First-principles data

According to PBEsol, the band of the free N-H stretch of hydrogen-bonded NH2 bonded to Mo (one mode per cell) at the reacting site after the step O-MoOCl3* + NH3 → O-MoOCl2(NH2)* + HCl (earlier: MoOCl4 binds at O-H and loses Cl as HCl) on α-cristobalite SiO2(101) surface with 4.9 single silanol groups per nm² (1.6 nm² cell) (remark: not checked against measurements; the product may have lower forms) has an infrared intensity (per cell, field normal to the surface) of 22 km/mol.

According to PBEsol, the band of the Si-Cl stretch of Cl bonded to Si (one mode per cell) at the reacting site before the step Cl* + H* → HCl(g) (at two bonded surface atoms (Si-Cl and Ge-H)) on otherwise H-covered Si(110) (1.3 nm² cell) (remark: not checked against measurements) has an infrared intensity (per cell, field normal to the surface) of 13 km/mol.